Calculated properties

HSE06 hybrid DFT run on Li3Ag2Cu (space group Amm2, No. 38) finished: density of states within about 0.4 eV of the Fermi energy = 0.258 states/eV per atom
DFT (PBEsol) run on CaMgNi2In4 (space group Amm2, No. 38) finished: Θ_D (elastic) = 267.7 K
HSE06 hybrid DFT run on Ba4CaAg(110) surface (space group P4/mmm, No. 123), 11.6 Å film finished: computed band gap = 0.00 eV
BEEF-vdW run on Ni2AuCu (space group P4mm), (110) surface, 7.7 Å film finished: vacuum work function = 5.14 eV
HSE06 hybrid DFT run on AgCuGa2Te2Se2 (space group C2) finished: computed band gap = 1.19 eV
DFT (PBEsol) run on manganese mononitride(110) surface (space group I4/m, No. 87), 5.3 Å film finished: vacuum work function = 5.30 eV
r2SCAN meta-GGA run on BaCu4Se3 (space group Cmcm, No. 63), As substituting for Se (AsSe) (6-fold site), 1 in 12 finished: a-axis length = 4.077 Å, length of lattice vector b = 15.17 Å, c-axis length = 10.32 Å, average distance from the dopant site to its 6 nearest neighbors = 2.453 Å, volumetric strain based on volume per atom = -0.334 %
DFT-LDA run on SiSTe (space group P21/c, No. 14), nanosheet, 1 layer finished: E_vac − E_CBM = 3.80 eV